Simulation summary

formula, space group, method, result, experimental value
RhSbSe₃, Pnma, r2SCAN+rVV10, density 6.81 g/cm³; energy above competing phases 20 meV/atom; cohesive energy 3.78 eV/atom, -
CoOsF₆, P1̄, r2SCAN+U, density 5.94 g/cm³; energy above competing phases 47 meV/atom, -
Li3LaBi2, P-3m1, DFT-r2SCAN, density 6.50 g/cm³; energy above competing phases -28 meV/atom; cohesive energy 3.09 eV/atom, -
BiUTaO₆, Pc, DFT-r2SCAN, density 9.84 g/cm³; energy above competing phases 77 meV/atom; cohesive energy 6.42 eV/atom, -
quaternary Heusler CrFeCoGa, -, DFT-r2SCAN, density 8.16 g/cm³; energy above competing phases 180 meV/atom; cohesive energy 3.92 eV/atom; states at Fermi level 0.33 per eV per atom, -
tetragonal MoB, -, DFT-r2SCAN, density 8.61 g/cm³; energy above competing phases -107 meV/atom; cohesive energy 6.44 eV/atom; states at Fermi level 0.31 per eV per atom, "density = 8.77 g/cm³ (α, tetragonal, theoretical density)"
Ca₂PaSi₆, R3m, DFT-r2SCAN, density 4.14 g/cm³; energy above competing phases 97 meV/atom; cohesive energy 4.65 eV/atom; states at Fermi level 0.43 per eV per atom, -
WMoO₄, P1̄, DFT-r2SCAN, density 8.59 g/cm³; energy above competing phases -12 meV/atom; cohesive energy 6.28 eV/atom; states at Fermi level 0.18 per eV per atom, -
Fe₃Zn₂Ge, P6/mmm, DFT-r2SCAN, density 6.90 g/cm³; cohesive energy 3.38 eV/atom; states at Fermi level 0.437 per eV per atom, -
Ca₃Zn₅Ge, Imm2, DFT-r2SCAN, density 4.67 g/cm³; cohesive energy 2.33 eV/atom; states at Fermi level 0.481 per eV per atom, -
CaY₂Ni₃Sb₃, Imm2, DFT-PBE, density 6.44 g/cm³; energy above competing phases 44 meV/atom; cohesive energy 4.41 eV/atom; states at Fermi level 0.49 per eV per atom, -
CsLiMoO₄, F4̄3m, r2SCAN+rVV10, density 3.24 g/cm³; cohesive energy 5.08 eV/atom, -